First-principles data

compound & symmetry & theory & result \\
\hline
NbRhGa2 & P4/mmm & DFT-r2SCAN & interband ε2 (0.5 eV) 31; interband ε2 (0.75 eV) 38; interband ε2 (1 eV) 39; interband ε2 (1.25 eV) 35; interband ε2 (1.5 eV) 25; interband ε2 (2 eV) 18 \\
intermetallic VNiIr$_2$ & R$\bar{3}$m & DFT-r2SCAN & mean Bader basin volume (V) 8.7 Å³; mean Bader basin volume (Ni) 11.4 Å³; mean Bader basin volume (Ir) 16.0 Å³ \\
intermetallic ScMgMo & P4/nmm & DFT-r2SCAN & energy of formation -0.03 eV/atom \\
Mg2Sb & I4/mmm & DFT-HSE06 & calculated band gap with spin-orbit coupling 0.00 eV \\
Y$_5$BiP$_4$ (yttrium bismuth phosphide) & R$\bar{3}$m & DFT-r2SCAN & energy of formation -1.70 eV/atom \\
VFeSi (vanadium iron silicide) & Amm2 & DFT-r2SCAN & electrons per atom (filled shells, V 3d) 4.1; band centre from the Fermi level (filled shells, V 3d) -2.22 eV; electrons per atom (filled shells, Fe 3d) 6.9; band centre from the Fermi level (filled shells, Fe 3d) -2.71 eV; electrons per atom (filled shells, Si 3p) 3.1; band centre from the Fermi level (filled shells, Si 3p) -4.21 eV \\
Au2Zn5 & C2/c & DFT-r2SCAN & interband ε2 (3 eV) 10; interband ε2 (5 eV) 3.8 \\
intermetallic CrMn$_2$Ru & P4/mmm & DFT-r2SCAN & mean Bader charge (Cr) 0.34 e; mean Bader charge (Mn) 0.35 e; mean Bader charge (Ru) -1.05 e \\